{"compound": "Cu3Se2", "space_group": "R32, no. 155", "system": "+3.6% biaxial strain in the (0001) plane", "method": "PET-OMAD-S (machine-learned potential)", "E_strain [meV/atom]": 10.58, "mean in-plane stress (negative in compression) [GPa]": 2.888}
{"compound": "YTiPt6", "space_group": "P4/mmm, no. 123", "system": "+2.25% shear strain between [110] and [001]", "method": "LDA", "density of states N(E) averaged over approximately E_F ± 0.2 eV [states/eV per atom]": 0.491}
{"compound": "LaAgIn5", "space_group": "P4/mmm, no. 123", "method": "r²SCAN", "cell volume per atom [Å³/atom]": 25.8}
{"compound": "PbBiPO6", "space_group": "P312, no. 149", "method": "PBEsol", "hole effective mass (harmonic mean over directions) [m_e]": 0.731, "Voigt–Reuss–Hill shear modulus [GPa]": 41.57, "E_Hill [GPa]": 110.6, "elastic constant C11 [GPa]": 224.8, "elastic constant C12 [GPa]": 133.2}
{"compound": "ordered NiSe1.5S0.5", "space_group": "C2/m, no. 12", "system": "C2/m order with 33% unlike pairs", "method": "MACE-MPA-0 (machine-learned potential)", "remark": "doubtful: it includes the strain energy of another functional's geometry", "ΔH_f [eV atom⁻¹]": -0.24}
{"compound": "LaMn2GeSi", "space_group": "I4mm", "method": "MS-PBEl", "density of states N(E) averaged over approximately E_F ± 0.2 eV [states/eV per atom]": 0.612, "spin polarisation in the vicinity of the Fermi level [%]": -47.23, "highest spin moment of any atom [μB]": 2.380}
{"compound": "Ti6CoAu", "space_group": "I4/mmm, no. 139", "method": "SevenNet-l3i5 (machine-learned potential)", "remark": "doubtful: it relaxed to a cell whose proportions differ from the given one's by over 8%", "ΔH_f [eV atom⁻¹]": -0.23}
{"compound": "Ga3AlNSb3", "space_group": "R3m", "method": "LAK", "reflectivity at 589 nm [%]": 32.44, "real part of the complex refractive index at 589 nm": 3.486, "absorption index k at 589 nm": 0.718, "real part of the complex refractive index at 193 nm": 1.093, "absorption index k at 193 nm": 2.274}